Simulation summary

compound  system  theory  remark  Bader charge of Ag (at the transition state of migration) [e]  net spin moment (at the transition state of migration) [μB]  distance from Ag to its nearest atom (at the transition state of migration) [Å]  strain energy of the glass (at the transition state of migration) [eV]
extra Ag atom in H-free amorphous silicon oxycarbide with 9% C  q = +1, mean over supercells  DFT-r2SCAN  the glass is a bond-switching model  0.82  0.0  2.42  0.30